PtSeS, 2D sheet; HSE03; electron affinity: 4.37 eV
ZrO2 (space group No. 29), (100) surface, 5.3 Å thick; r2SCAN+rVV10 (remark: doubtful: the cells may differ in a second way, such as a distortion that only some of them made, so their differences needn't come from the stated change); electron affinity: 3.46 eV; vs measured: ZrO2 (phase not stated): electron affinity = 2.07 eV
theta-Al2O3, (100) surface, 5.8 Å thick; DFT-PBE; electron affinity: 2.84 eV; vs measured: Al2O3 (phase not stated): electron affinity = 1.92 eV
AlN, (10-10)-oriented slab, ~14 Å thick, outermost Al replaced by In; PBE0@PBE; electron affinity: 3.51 eV